Calculated properties

Crystal; Case; Theory; Remark; Result
(101)-oriented SiO2 in the alpha-cristobalite phase with 4.9 surface F atoms per nm²; "etch step (*O)2SiF2 + CH3F(g) → (*O)SiF3 + *OCH3 (CH3F breaking the Si-O back bond; once the site has reacted with 1 HF), lateral cell size: 1.63 nm²"; HSE06-D3(BJ)//r²SCAN+rVV10 with a ωB97M-V cluster correction; r2SCAN+rVV10 missed its lab check on barriers; "activation barrier relative to the adsorbed reactants 2.75 eV; ΔE‡ measured from the separated reactants 2.49 eV; reverse barrier height 2.76 eV; ΔE‡_overall (maximum of E_j − E_i with state j after state i) 2.75 eV"
H/Si(001)-(2×1), H-covered everywhere but the reaction site; "reaction AsH2* + H* → AsH* + H2(g) (elimination from an adsorbed fragment; the group's H leaves with the other site's H) at neighbouring atoms of two dimers in one row (Si-AsH2 and Si-H), 2.36 nm² simulation cell"; RPBE//r²SCAN+rVV10; "not checked against measurements; a spin crossing wasn't calculated; its electronic state is in doubt; the saddle may be that of another motion"; "forward activation energy 1.96 eV; E_a,overall incl. desorption (largest energy increase from any state to a later one) 1.96 eV"